Computed values

With r2SCAN+rVV10, we obtain for S2Se2SiSr2 in P21/m a splitting of the top two valence bands of 0.06 eV.
With r2SCAN shifted to the HSE06 gap, we obtain for Na3Sc3HfO8 in R-3m a zero-frequency electronic refractive index of 1.83, an optical dielectric constant of 3.36, a real part of the complex refractive index at 589 nm of 1.86, a long-wavelength birefringence of 0.132, a birefringence (λ = 589 nm) of 0.141 and a νd of 42.